Calculated properties

Within r2SCAN, a (10-11) slab of Ta5Ir3O (P63/mcm) is found to have a surface energy of 2.54 J/m². Within r2SCAN, a (100) slab of ordered Ge0.25Si0.75C (P-4m2) is found to have a surface energy of 3.06 J/m². Within r2SCAN, a (111) slab of Sr2Al3 (Fdd2) (alternative termination) is found to have a surface energy of 0.73 J/m². A (10-11) slab of Sr3PbO (P63/mmc) was studied in r2SCAN (remark: may be polar), where its surface energy equals 0.71 J/m².